r2SCAN meta-GGA gives a Zn atom (bonded to 4 O; 3.04 Å from the defect) at interstitial H (charge -1; as a hydroxyl; nearest metals Ga at 2.4 Å, In at 2.6 Å, In at 2.8 Å, Ga at 2.8 Å and In at 2.8 Å) in a-InGaZnO₄ at a low density of 5.53 g/cm³ (remark: such values missed their lab check; a learned potential made the glass; the structure isn't a minimum in HSE06; metals trap two of the electrons, and in HSE06 such forms are almost never as stable as charge +1; includes a lasting rearrangement of the glass) a ⁶⁷Zn NMR quadrupolar coupling parameter C_Q of -21.7 MHz and a quadrupolar asymmetry of 0.53. r2SCAN meta-GGA predicts that a Zn atom (bonded to 4 O; 2.94 Å from the defect) at an O vacancy holding one H (charge +1; as H on metal; the missing O was bonded to 1 In and 2 Zn; nearest metals Zn at 1.8 Å, In at 2.0 Å, Zn at 2.8 Å, Zn at 2.9 Å and Zn at 3.0 Å) in amorphous In-Ga-Zn oxide (In:Ga:Zn = 1:1:2) (remark: such values missed their lab check; a learned potential made the glass) has a ⁶⁷Zn NMR quadrupolar coupling parameter C_Q of -20.1 MHz and a quadrupolar asymmetry of 0.44.